Computed values

Task: estimate the MACE-MPA-0 (machine-learned potential) result for monoclinic Ir2CoNiSi4 [Pm] (under +3.6% shear between [001] and [010]).
Answer: strain-induced change in total energy 6.909 meV/atom and stress in shear 4.580 GPa